Simulation summary

HSE06 (partly with r²SCAN force constants) + T-matrix and Boltzmann transport gives Na on C's site in 4H-SiC (P63mc) (4H polytype, hexagonal (h) C site, charge +3, Na relaxed off the site, like an interstitial beside a vacancy, no free-carrier scattering, 1e20 defects/cm³, averaged over directions) (remark: the same calculation in r2SCAN missed its lab check on dopants that give free carriers; the defect's scattering is probably a little low; from a small supercell, whose images affect the defect strongly) a lattice thermal conductivity at 200 K of 189 W/(m K), a lattice thermal conductivity at 400 K of 106 W/(m K) and a lattice thermal conductivity at 600 K of 79.5 W/(m K).
r²SCAN + T-matrix and Boltzmann transport predicts that Sb on B's site in BN (F-43m) (charge +2, no free-carrier scattering, 1e20 defects/cm³) (remark: this method missed its lab check on dopants that give free carriers; the defect's scattering is probably a little low) has a lattice thermal conductivity at 200 K of 364 W/(m K), a lattice thermal conductivity at 400 K of 280 W/(m K) and a lattice thermal conductivity at 600 K of 245 W/(m K).
PBEsol (partly with r²SCAN force constants) + T-matrix and Boltzmann transport gives the point defect Al_Ga in ZnInGaO₄ (No. 160) (ordered model, q = 0, defect density 1e20 cm⁻³, orientational average) (remark: the same calculation in r2SCAN missed its lab check; the real, disordered material conducts heat much less well) a lattice thermal conductivity at 200 K of 39.0 W/(m K), a lattice thermal conductivity at 400 K of 15.8 W/(m K) and a lattice thermal conductivity at 600 K of 9.85 W/(m K).
r²SCAN + T-matrix and Boltzmann transport gives the point defect Pt_C in diamond (C) (1 × 10²⁰ cm⁻³ defects in the +1 charge state, 1 unpaired electron each, excluding scattering by free carriers) (remark: this method missed its lab check on dopants that give free carriers; leaves out scattering by the defect's spin or reorientation; rough, as its electronic state depends on the k-points; the force constants are rough) a lattice thermal conductivity at 200 K of 365 W/(m K), a lattice thermal conductivity at 400 K of 366 W/(m K) and a lattice thermal conductivity at 600 K of 354 W/(m K).
PBEsol (partly with r²SCAN force constants) + T-matrix and Boltzmann transport gives the point defect B_Ga in β-Ga₂O₃ (direction-averaged, B replacing tetrahedral Ga at 1 × 10²⁰ cm⁻³, relaxed off-site geometry, charge state 0) (remark: the same calculation in r2SCAN missed its lab check) a lattice thermal conductivity at 200 K of 22.1 W/(m K), a lattice thermal conductivity at 400 K of 10.8 W/(m K) and a lattice thermal conductivity at 600 K of 7.25 W/(m K).
r²SCAN + T-matrix and Boltzmann transport gives N on Si's site in diamond cubic Si (Fd-3m) (charge +1, no free-carrier scattering, 1e20 defects/cm³) (remark: this method missed its lab check on dopants that give free carriers) a lattice thermal conductivity at 200 K of 206 W/(m K), a lattice thermal conductivity at 400 K of 89.3 W/(m K) and a lattice thermal conductivity at 600 K of 58.0 W/(m K).
HSE06 (partly with r²SCAN force constants) + T-matrix and Boltzmann transport gives Zr on Si's site in beta-Si3N4 (P63/m) (neutral, 1e20 defects/cm³, averaged over directions) (remark: the same calculation in r2SCAN missed its lab check; may not be converged in the phonon mesh; this method makes the pure crystal's conductivity far too high) a lattice thermal conductivity at 200 K of 90.5 W/(m K), a lattice thermal conductivity at 400 K of 55.4 W/(m K) and a lattice thermal conductivity at 600 K of 41.3 W/(m K).
HSE06 (partly with r²SCAN force constants) + T-matrix and Boltzmann transport gives the point defect Se_N in AlN (defects of charge -1 at 1×10²⁰ cm⁻³, no scattering by free electrons or holes, mean over crystal directions) (remark: the same calculation in r2SCAN missed its lab check on dopants that give free carriers; the defect's scattering is probably a little low) a lattice thermal conductivity at 200 K of 164 W/(m K), a lattice thermal conductivity at 400 K of 91.9 W/(m K) and a lattice thermal conductivity at 600 K of 68.0 W/(m K).
HSE06 (partly with r²SCAN force constants) + T-matrix and Boltzmann transport predicts that H on As's site in cubic BAs (F-43m) (charge -1, 1 unpaired electron, H relaxed off the site, no free-carrier scattering, 1e20 defects/cm³) (remark: the same calculation in r2SCAN missed its lab check on dopants that give free carriers; leaves out scattering by the defect's spin or reorientation) has a lattice thermal conductivity at 200 K of 146 W/(m K), a lattice thermal conductivity at 400 K of 90.7 W/(m K) and a lattice thermal conductivity at 600 K of 73.1 W/(m K).
r²SCAN + T-matrix and Boltzmann transport predicts that the point defect Be_Si in zinc-blende GeSi (No. 216) (ordered cell, defect charge -2, defect density 1e20 cm⁻³, scattering by free carriers not included) (remark: this method missed its lab check on dopants that give free carriers; the change in the bonds probably reaches beyond the atoms calculated; the real, disordered material conducts heat much less well) has a lattice thermal conductivity at 200 K of 139 W/(m K), a lattice thermal conductivity at 400 K of 75.8 W/(m K) and a lattice thermal conductivity at 600 K of 52.0 W/(m K).
r²SCAN + T-matrix and Boltzmann transport predicts that Mo on Ga's site in wurtzite GaN (P63mc) (charge +1, 2 unpaired electrons, no free-carrier scattering, 1e20 defects/cm³, averaged over directions) (remark: this method missed its lab check on dopants that give free carriers; the defect's scattering is probably a little low; leaves out scattering by the defect's spin or reorientation) has a lattice thermal conductivity at 200 K of 209 W/(m K), a lattice thermal conductivity at 400 K of 110 W/(m K) and a lattice thermal conductivity at 600 K of 77.3 W/(m K).